InGaZnO4 in a low-density amorphous state at 4.75 g/cm³, In atom (bonded to 5 O; 3.34 Å from the defect) at an O vacancy holding two H (charge 0; as two H on metals; the missing O was bonded to 2 In and 1 Ga; nearest metals Ga at 1.9 Å, In at 2.3 Å, In at 2.3 Å, In at 3.5 Å and Zn at 4.0 Å)
functional: r2SCAN meta-GGA
remark: such values missed their lab check, which had only other elements; a learned potential made the glass
quadrupole coupling C_Q of ¹¹⁵In: 361 MHz
field-gradient asymmetry η: 0.37